Computed values

Task: estimate the RPBE//rev-vdW-DF2 result for the reaction Hf(N(CH3)2)Cp(NH)* → Hf(HN(CH3)2)CpN* on Hf/N-terminated HfN(100) (remark: this method puts whole depositions too far uphill).
Answer: energy change of the surface reaction, each species adsorbed on its own 1.73 eV

Q: What does rev-vdW-DF2//r²SCAN+rVV10 give for the reaction CH3* → CH2* + H* (decomposition of an adsorbed fragment; the group's H moves to a surface Si atom that is bonded to its site, and its C atom bonds to a surface Si atom that is bonded to its site) at neighbouring atoms of two dimers in one row (Si-CH3 and Si-H) on Si(001)-(2×1) reconstructed surface with no other adsorbates (2.36 nm² cell) (remark: not checked against measurements; a state with two lone dangling bonds may have a lower, spin-polarized form)?
A: The total-energy change on reaction is 0.26 eV.

Q: What does rev-vdW-DF2//r²SCAN+rVV10 give for the reaction O-H* + WF6 → O-WF5* + HF (first ligand exchange) on chlorinated α-Al₂O₃(0001) with surface densities of 5.1 nm⁻² terminal Cl and 5.1 nm⁻² bridging OH (1.37 nm² cell) (remark: not checked against measurements; other bonds change too)?
A: The E(separated products) − E(separated reactants) is 1.89 eV, the reaction energy from isolated reactants to adsorbed products (before desorption) is 1.51 eV and the ΔE_des (gaseous product) is 0.39 eV.

Task: estimate the rev-vdW-DF2 result for the conversion of adsorbed H₂O to adsorbed OH plus adsorbed hydrogen on Ru(0001) covered beforehand by 1.3 COD per nm² (1.59 nm² cell, cod: 1,5-cyclooctadiene) (remark: not checked against measurements).
Answer: energy change of the surface reaction, each species adsorbed on its own -0.49 eV